Calculated properties

Calculations on Sr7Cu16GaO24 (P1) with r2SCAN+U yield a ρ_calc of 5.55 g/cm3.

With r2SCAN+rVV10, we obtain for silicon phosphide (SiP) (P6₃/mmc, hexagonal) a ρ_calc of 2.38 g/cm3, a decomposition energy (negative if stable) of -39 meV per atom and an E_coh of 4.35 eV per atom. When SiP (Cmc21) is measured, the density is 2.4 g/cm³ (powder).